Calculated properties

Compound, Case, Theory, Remark, Mixing enthalpy ΔH_mix with respect to BiI3 and SbI3 in the same 2D structure [meV per atom]
BiSbI6, free-standing 2D crystal, DFT (PBE), doubtful: the cell and its end members may not have kept one structure, 0.394